First-principles data

r2SCAN+rVV10 gives polar orthorhombic (Pca21) ZrO2 with Ce on 9.38% of the cation sites (zero external stress, one special quasi-random Zr29Ce3O64 cell, domain-wall-free switching with interchange of the spacer and polar layers) a volume per cation site (TS) of 34.63 Å³ and a calculated electronic band gap (at the transition state) of 2.50 eV.

PBEsol ΔSCF on r2SCAN+rVV10 geometries gives a surface O atom (bonded to H and Si, and to Zr of the adsorbate; level with the adsorbate-free surface's top heavy atom) beside the adsorbed product of the step O-Zr(NMe2)3* + H2O → O-Zr(NMe2)2(OH)* + HNMe2 (earlier: Zr(NMe2)4 binds at O-H and loses NMe2 as HNMe2) on α-cristobalite SiO2(101) with 4.9 single silanols per nm² (coverage 0.61 per nm²) (remark: its lab check passed, but had no case like this; the product may have lower forms) an O 1s binding energy (referenced to the vacuum level of the adsorbate-free surface, calibrated to one measured line) of 539.17 eV and an O 1s chemical shift referenced to the substrate's own O 1s line of 1.23 eV.

ωB97M-V//ωB97X-D3(BJ) gives the gas-phase insertion reaction of SiH2 with Si(CH3)4 giving CH3SiH2Si(CH3)2CH3 an Eckart κ(T) for the highest transition state at T = 100 °C of 1.1, an Eckart κ(T) for the highest transition state at T = 200 °C of 1, an Eckart κ(T) for the highest transition state at T = 300 °C of 1 and an Eckart κ(T) for the highest transition state at T = 400 °C of 1.

r2SCAN predicts that an O atom (bonded to 3 In and 1 Zn; 2.52 Å from the defect) at interstitial H (charge -1; as a hydroxyl; nearest metals Ga at 2.4 Å, In at 2.6 Å, Zn at 2.7 Å, In at 2.7 Å and In at 2.9 Å) in amorphous phase of In-Ga-Zn-O with 3:1:2 cation stoichiometry (remark: such values missed their lab check; a learned potential made the glass; metals trap two of the electrons, and in HSE06 such forms are almost never as stable as charge +1; includes a lasting rearrangement of the glass) has an electric quadrupole coupling constant C_Q of the O-17 nucleus of 3.16 MHz and an asymmetry parameter η of the electric field gradient tensor of 0.23.

RPBE//rev-vdW-DF2 predicts that the reaction BHN(C(CH3)(NCH3))(CH3)* → BN(C(CH3)(NCH3))(CH3)* + H* on Ni(111) has a forward barrier Ea,fwd, referenced to the adsorbed reactant of 0.07 eV.

ωB97M-V//ωB97X-D3(BJ) predicts that the gas-phase dissociative ionization e⁻ + CHI3 → CHI2⁺ + I + 2 e⁻ has a thermodynamic energy threshold E_thr at 0 K of 9.66 eV.

ωB97X-D3(BJ) predicts that the abstraction reaction WOCl4 + SiCl3 → WOCl3 + SiCl4 in the gas phase has a Hirshfeld charge of W in the first product of 0.63 e, a r_Si–Cl (new bond in product 2) of 2.02 Å, a second-product Mayer bond order for the newly created Si–Cl bond of 1.25 and a Hirshfeld charge at the Si center of the second product of 0.34 e.

PW6B95-D3(BJ)//ωB97X-D3(BJ) predicts that the gas-phase reaction RuO4 + B(OH)(OSiH3)2 → RuO3(OB(OSiH3)2)(OH) (second reactant: a molecular model of boron's hydroxyl; surface modeled: silica) (remark: not checked against measurements) has a 298 K activation enthalpy for the singlet channel measured from the separated-reactant asymptote of 123.8 kJ/mol.

rev-vdW-DF2 gives the elementary step cyclo[CCH2CH(O)CHCHCH]* → cyclo[CCHCH(O)CHCHCH]* + H* on the Mo(110) surface (remark: not checked against measurements) a surface reaction energy ΔE, each adsorbate in its own cell of -0.27 eV.

ωB97M-V//ωB97X-D3(BJ) gives the gas-phase dissociative electron attachment e⁻ + ZnMe(NCO) → Zn(NCO) + CH3⁻ (remark: not checked against measurements) a thermodynamic energy threshold E_thr at 0 K of 3.31 eV.

B2GP-PLYP-D3(BJ)//ωB97X-D3(BJ) gives gaseous GaMe3(SMe2) (name: (dimethyl sulfide)trimethylgallium) (remark: not checked against measurements) a vertical IP of 8.77 eV, an adiabatic ionization energy (AIE) of 7.69 eV and an adiabatic electron affinity (anion is a weakly bound complex of fragments) of 0.14 eV.

HSE06 on r2SCAN geometries gives an O atom (bonded to 1 In, 1 Ga and 1 Zn; 3.66 Å from the defect) at interstitial H (charge -1; as H on metal; nearest metals In at 1.8 Å, Ga at 2.7 Å, Zn at 2.9 Å, Ga at 2.9 Å and In at 2.9 Å) in amorphous phase of InGaZnO4 (3 K/ps quench) (remark: such values missed their lab check; a learned potential made the glass; usually not the lowest form at this charge; includes a lasting rearrangement of the glass) an electric quadrupole coupling constant C_Q of the O-17 nucleus of 5.88 MHz.

scalar-relativistic r2SCAN predicts that an isolated pair of neutral Fe and Cs atoms (lowest electronic state found, head-on collision, by centre-of-mass energy) (remark: not checked against measurements) has a closest-approach distance at 1 eV of 2.108 Å, a closest-approach distance at 3 eV of 1.895 Å, a closest-approach distance at 10 eV of 1.621 Å, a closest-approach distance at 30 eV of 1.373 Å, a closest-approach distance at 100 eV of 1.096 Å and a closest-approach distance at 300 eV of 0.865 Å.

r2SCAN molecular dynamics predicts that the recoil ejection of F from the surface of F-Si(111) with one Si-F bond on each topmost Si atom (primary knock-on atom F in the topmost position, 1 F–Si bond to the slab, directed along the normal toward vacuum, 1.15 nm² cell, 0 K) (remark: this method missed its lab check on differences between elements' cohesive energies) has a threshold energy for recoil ejection of 6.66 eV and a ratio of the threshold recoil energy Tth to the fixed-atom removal energy E_rem of 1.16.

r2SCAN gives an extra Ir atom in amorphous Ta75Si25 (relaxed from the largest voids, mean over sites) (remark: this method missed its lab check; a learned potential made the glass; single hops understate the barrier to diffusion) an activation energy of the lowest-barrier elementary jump of 1.18 eV and a formation energy of the saddle-point configuration of the lowest-barrier hop, with μ_Ir = E(bulk Ir) of 0.99 eV.

harmonic transition-state theory on r2SCAN+rVV10//rev-vdW-DF2 gives NH3* + Cl* → NH2* + HCl* on Si-terminated CoSi2(111) (remark: the same calculation in rev-vdW-DF2 missed its lab check on barriers; a lower minimum lies just before the saddle) a lg(kf/s⁻¹) at 200 °C, site-normalised, unit coverages of 1.0, a lg(kf/s⁻¹) at 300 °C, site-normalised, unit coverages of 3.1 and a lg(kf/s⁻¹) at 400 °C, site-normalised, unit coverages of 4.6.

HSE06 gives Cr on Ga's site in zinc-blende GaSb (F-43m) (remark: a charge may not be stable; this method missed its lab check) a lowest thermodynamically stable charge state of -2 e.

r2SCAN gives an In atom (neighbours O at 2.04, 2.05, 2.10, 2.24 and 2.32 Å; nearest metal In at 3.06 Å; 2.05 Å from the defect) at an O vacancy (charge +2; the missing O was bonded to 2 In and 1 Ga; nearest metals In at 2.0 Å, In at 2.2 Å, Ga at 2.3 Å, In at 3.6 Å and Zn at 3.8 Å) in amorphous phase of In-Ga-Zn-O with 10:1:1 cation stoichiometry (remark: not checked against measurements; a learned potential made the glass; includes a lasting rearrangement of the glass; without the cell's charged background, about 0.2 eV higher per unit of positive charge; with the core hole its sign may differ) an In 1s BE shift (initial state only) vs. mean In BE of the defect-free film of 0.28 eV and an initial-state In 1s core-level binding energy shift relative to the same atom in the defect-free structure of 0.63 eV.

HSE06 predicts that Hf_Ga in GaAs (spin magnetic moments of 0 and 1 μB in charge states +1 and 0, respectively) (remark: such energies were too low in their lab check) has a vertical excitation energy from the defect level to the CBM, initial charge state 0 of 0.14 eV and a vertical photoluminescence energy for hole capture at charge 0 of 1.21 eV.

PBEsol ΔSCF on r2SCAN geometries gives an O atom (bonded to 2 Hf at 2.03 to 2.13 Å and 1 Ti at 2.08 Å; 2.8 Å from the defect's centre; 2.1 Å into the amorphous HfO2 from the electrode's outer plane) at an O vacancy (2.1 Å into the amorphous HfO2 from the electrode's outer plane) in a stack of TiN(001)/a-HfO2/a-SiO2/TiN(001) with 1.7 nm⁻² of excess O (remark: atoms' shifts narrowly missed their lab check; one small model of the interface; includes a wider rearrangement of the stack; atoms move off their sites; the oxide's binding energies are probably too high) an O 1s XPS peak position in binding energy (EF = 0, calibrated to one measured peak) of 530.52 eV.

PBEsol on r2SCAN+rVV10 geometries predicts that a short-circuited metal-ferroelectric-metal capacitor of P4mm PbTiO3(001) with SrO-terminated SrRuO3(001) as the metal (17 cation planes thick, ending in TiO2, cubic perovskite SrRuO3 strained to fit the film, abrupt single-domain model, with Hf in place of all the outermost cations at its top interface, polarized toward the top interface) (remark: not checked against measurements; sensitive to spin; a band edge is near the Fermi level in r2SCAN+rVV10, so carriers may spill into the film; sensitive to spin in the reference capacitor; carriers spilled into the film in r2SCAN+rVV10, so barriers and fields reflect a pinned band edge, not the interface in the reference capacitor) has a change in electron barrier height at the top interface relative to the stoichiometric interface of 0.07 eV.

r2SCAN+rVV10 predicts that AlMe3 adsorbed on fluorinated bixbyite In2O3(111), with 10.1 F per nm² (molecular adsorbate, areal density 0.56 nm⁻²) (remark: partly dissociated, with a bond stretched by over 18%; one of several forms of this termination; at best metastable, as a reacted form is lower in r2SCAN+rVV10) has a net atoms-in-molecules (Bader) charge on the adsorbate of 0.47 e and an E_vac(after adsorption) − E_vac(before adsorption) of -0.48 eV.

transition-state theory on optB88-vdW//r2SCAN+rVV10 gives bis(tert-butylimido)bis(dimethylamido)molybdenum adsorbed on a full inhibitor layer of pyridine (bound by pyridine → C5H4N* + ½ H2; 4.5 per nm²), less one molecule per cell, on clean (100) surface of TiN (lateral cell area 1.78 nm², under 10 Pa of gas) (remark: not checked against measurements; with estimated vibrations) a log10(equilibrium coverage) of the molecularly adsorbed species at 250 °C, as a fraction of sites and with reactions neglected of -7.3.

DD-r2SCAN gives C_i in beta-Si3N4 (P63/m, No. 176) (ground-state configuration in each charge state) (remark: the supercell may bias an open shell's anisotropy; not checked against measurements) a slope of defect formation energy vs. (001) biaxial tensile strain, charge state -1, Fermi level at VBM of -36 meV/%, a lowest slope of formation energy vs. tensile strain among defect orientations, uniaxial stress along [100], charge -1, Fermi level at the valence band maximum of -48 meV/% and a maximum strain derivative of the defect formation energy over orientations, uniaxial tension along [100], charge state -1, Fermi level at the VBM of 28 meV/%.